[DFT-PBEsol] IrGe [Pnma, No. 62], (001) surface: specific surface energy = 1.7 J/m2
[r2SCANh] Cu2MgSiSe3S [Cm]: calculated bandgap energy = 2.2 eV
[r2SCAN+rVV10] RbCuTe2 [P4/nmm, No. 129], (203) surface: vacuum work function = 4.5 eV
[DFT-r2SCAN] inverse perovskite Sc3AlC: surface energy of the most stable facet and termination = 1.43 J/m2, work function of the most stable termination of the lowest-energy surface = 3.32 eV
[DFT-HSE06] Co16CrGe7O32 [P-43m] (remark: the magnetic order is undecided): net spin moment = 0.8 μB/atom
[DFT-r2SCAN] RuW23N48 [C222, No. 21]: mass per unit volume = 5.58 g/cm^3, energy relative to competing phases = 215 meV atom⁻¹, cohesive energy Ec = 6.06 eV per atom
[DFT-r2SCAN] V72Ge23AsN24 [Fmm2, No. 42]: atomic volume = 12 Å³ per atom
[DFT-r2SCAN] B20 CoSi [P213, No. 198], B_i center: B–host binding energy for a single guest atom = -3.08 eV, ΔV on adding one B atom = 8.3 Å³, difference in total cell magnetic moment (with minus without one interstitial B atom) = 0.00 Bohr magnetons